compound	symmetry	functional	result
MnNa2O8P2Pb	P-3m1, #164	HLE16	computed band gap 4.7 eV
Co3Fe5	Pmm2, #25	PBEsol+DMFT	largest lasting moment of a d shell in the paramagnet 1.767 μB; largest instantaneous moment of a d shell 2.387 μB; mass enhancement of the quasiparticles 3.177
Ag3NiPt2	C2/m, #12	EAM (force field)	bulk modulus 173 GPa
Bi3SbSe3	P21/m, #11	DFT-PBEsol	hole mass (harmonic mean over directions) 0.106 m_e